Simulation summary

bixbyite In2O3 (Ia-3), S on O's site, charge +1, spin 1/2, about C1 symmetry, nucleus: In with 6 O at 2.12 to 2.25 Å, 3.57 Å from the atom with the most spin / PBEsol on HSE06 geometries (remark: this charge is never the stable one; the isotropic part lacks core polarization) / isotropic part of the ¹¹⁵In hyperfine interaction: -45.6 MHz / ¹¹⁵In dipolar hyperfine coupling T (A∥ = A_iso + 2T): -1.16 MHz
monoclinic IGZO (P2/m), Ga-on-Zn antisite neighboring a Zn-site vacancy, Ga and Zn ordered in rows, charge 0, spin 1/2, about Cs symmetry, nucleus: In with 6 O at 2.12 to 2.22 Å, 2.22 Å from the atom with the most spin / PBEsol on HSE06 geometries (remark: this charge is never the stable one; the isotropic part lacks core polarization) / isotropic part of the ¹¹⁵In hyperfine interaction: -121 MHz / ¹¹⁵In dipolar hyperfine coupling T (A∥ = A_iso + 2T): 0.06 MHz